| compound | space group | case | functional | remark | result |
|---|---|---|---|---|---|
| hydrogen-passivated Si(111) surface with one H per outermost Si atom | - | F atom (in ClF, which has no bond to the surface; bonded to Cl) of reacted ClF3 (split into ClF (with no bond to the surface) and 2 × F (on Si)), coverage 0.87 per nm² | r2SCAN ΔSCF on r2SCAN+rVV10 geometries | not checked against measurements; other products may be lower; less sure, as electrons probably drifted into a level that the hole pulls down; a charge-transfer final state, so the main line may lie higher | core-level F 1s binding-energy shift relative to F bonded to Cl in gaseous ClF$_{3}$, a mean over 3 such atoms -3.63 eV; CLS_FS of F 1s with respect to F bonded to Cl in gaseous ClF$_{3}$, a mean over 3 such atoms -3.28 eV |
| monoclinic ZrO2 | P21/c | C on O's site next to Mg on Zr's site, charge -1, spin 1/2, on the O site with 3 Zr at a mean 2.09 Å, about C1 symmetry, nucleus: Mg with 6 O at 2.03 to 2.43 Å and 1 C at 2.50 Å, part of the defect, 2.5 Å from the atom with the most spin | DD-PBE0 on HSE06 geometries | this charge is never the stable one; the isotropic part lacks core polarization | isotropic hyperfine constant a(²⁵Mg) 0.60 MHz; anisotropic ²⁵Mg hyperfine coupling constant b (A∥ = a + 2b) -0.13 MHz |
| GaP | F-43m | Ni on Ga's site at the Ga core of the 30° Shockley partial, Burgers vector 1/6⟨112⟩, line along ⟨110⟩, glide plane (111), core structure: glide set, with its core atoms paired along the line, one defect per 15.4 Å of line | HSE06 on r2SCAN geometries | the same calculation in r2SCAN missed its lab check in Si | defect–dislocation interaction energy, attraction counted as positive, Fermi energy 0.71 eV above the valence band edge 0.90 eV; defect–dislocation interaction energy, attraction counted as positive, Fermi energy 1.96 eV above the valence band edge -0.39 eV |
| the gas-phase dissociative electron attachment e⁻ + MoCpMe2 → MoMe2 + Cp⁻ | - | - | CCSD(T)//ωB97X-D3(BJ) | not checked against measurements; a ground state's spin is unsure | minimum energy thermochemically required for the reaction at 0 K 1.66 eV |
| NiSe$_{7}$Ta$_{2}$ | C2/m, #12 | r2SCAN structure, axes b < a < c | PBEsol + Boltzmann transport with a constant mean free path | the same calculation in r2SCAN missed its lab check; without dispersion, so weakly bound layers or chains may lie too far apart; so anisotropic that a polycrystal's value can lie far from the mean | single-band carrier concentration at 295 K from the absolute value of the mean R$_{H}$ 0.207 ×10²² cm⁻³; μ$_{Hall}$/ℓ (T = 295 K, MFP ℓ in nm) 2.88 cm² V⁻¹ s⁻¹ |
| the reaction Ir(cyclo[C(CHCH3)CHCHCHCH])(cod)* → Ir(cod)* + cyclo[C(CHCH3)CHCHCHCH]* on Ir(111) | - | cod: 1,5-cyclooctadiene | harmonic transition-state theory on r2SCAN+rVV10//rev-vdW-DF2 | the same calculation in rev-vdW-DF2 missed its lab check on barriers; an adsorbate's ring lies on the surface, and has nearly left its metal | log10 k$_{f}$(200 °C) in s⁻¹ 9.2; log10 k$_{f}$(300 °C) in s⁻¹ 10.0; log10 k$_{f}$(400 °C) in s⁻¹ 10.5 |
| wurtzite AlN | P6$_{3}$mc, #186 | pair made of a substitutional Mg impurity at the Al site and a substitutional Be impurity at the Al site, charge 0, spin 1, about C1 symmetry, nucleus: Al with 4 N at 1.87 to 1.92 Å, 3.79 Å from the atom with the most spin | DD-PBE0 on HSE06 geometries | the isotropic part lacks core polarization | isotropic ²⁷Al HFCC -13.3 MHz; ²⁷Al dipolar hyperfine coupling b (A$_{∥}$ = a$_{iso}$ + 2b) 1.10 MHz |
| polar o-ZrO$_{2}$ with 6.25% of the cations replaced by Ba and 3.12% of the O sites left vacant as compensation | - | (111) film at -2% biaxial strain, one quasi-random Zr30Ba2O62 cell, lowest unconstrained path found for polarization reversal in 32 formula units | HSE06 on r2SCAN+rVV10 geometries | - | theoretical E$_{gap}$ (at the transition state) 5.09 eV |
| clean W(110) | - | N atom (in C2H6N; bonded to 2 C, and to 2 W of the surface) of the adsorbed product of the step Ta(NMe2)5 → Ta(NMe2)4* + NMe2*, coverage 0.88 per nm² | r2SCAN ΔSCF on r2SCAN+rVV10 geometries | not checked against measurements; the product may have lower forms | core-level N 1s binding-energy shift (relative to N bonded to 2 C and Ta in gaseous Ta(NMe2)5, a mean over 5 such atoms, after adding the adsorbate-free surface's work function) 0.80 eV; initial-state part of the N 1s shift (relative to N bonded to 2 C and Ta in gaseous Ta(NMe2)5, a mean over 5 such atoms, after adding the adsorbate-free surface's work function) 2.85 eV; final-state (screening) part of the N 1s shift (relative to N bonded to 2 C and Ta in gaseous Ta(NMe2)5, a mean over 5 such atoms, after adding the adsorbate-free surface's work function) -2.05 eV |
| complexation reaction [WO$_{4}$]²⁻ + C$_{2}$H$_{6}$O$_{2}$ = [WO$_{3}$(C$_{2}$H$_{4}$O$_{2}$)(H$_{2}$O)]²⁻ in water | - | ligand, in any protonation state: ethylene glycol | LC-ωPBE-D3(BJ)/SMD//B3LYP-D4 with no outer waters | not checked against measurements, and ωB97M-V/SMD's mean absolute error on binding constants is 9.3 log units | logarithmic equilibrium constant log K at 25 °C -6.8 |
| clean Au(111) | - | ordered monolayer of the thiol C6H5F9S (R-SH → RS* + ½ H2, R = 1H,1H,2H,2H-perfluorohexyl), 2.29 molecules per nm², 1 per cell | rev-vdW-DF2 | not checked against measurements; without the herringbone reconstruction | substrate workfunction (WF) before SAM deposition 5.48 eV |
| Ge(100)-(2×1), with one H on each dimer atom | - | surface Ge atom (bonded to 3 Ge, and to Ta of the adsorbate; 0.3 Å above the adsorbate-free surface's top heavy atom) beside the adsorbed product of the step Ge-H* + Ta(NMe2)5 → Ge-Ta(NMe2)4* + HNMe2, coverage 0.78 per nm² | r2SCAN on r2SCAN+rVV10 geometries | the product may have lower forms | ground-state QTAIM charge of Ge -0.18 e; Bader charge on Ge in the core-hole state, including the charge of the hole -0.43 e |